Simulation summary

Compound & Symmetry & Case & Method & Remark & ¹⁸³W isotropic hyperfine coupling constant [MHz] \\
\hline
monoclinic HfO$_2$ & P2$_1$/c, no. 14 & complex formed by Hf-site W and an O vacancy, charge -1, spin 3/2, on the O site with 3 Hf at a mean 2.08 Å, about C1 symmetry, nucleus: W with 5 O at 2.02 to 2.68 Å, part of the defect and with the most spin & PBEsol on HSE06 geometries & transition-metal guests' couplings missed their lab check; much of the isotropic part may be the PAW potential's error; the PAW potential made test molecules' isotropic parts too large; the orbital term is left out, and may be large; the isotropic part lacks core polarization & -45.0 \\
HfZrO$_4$ & Pc, no. 7 & complex formed by Hf-site W and Hf-site Y, polar orthorhombic phase, Hf and Zr in alternate (001) planes, charge -1, spin 1, about C1 symmetry, nucleus: W with 7 O at 2.03 to 2.29 Å, part of the defect and with the most spin & DD-PBE0 on HSE06 geometries & transition-metal guests' couplings missed their lab check; much of the isotropic part may be the PAW potential's error; the PAW potential made test molecules' isotropic parts too large; the orbital term is left out, and may be large; the isotropic part lacks core polarization & -195 \\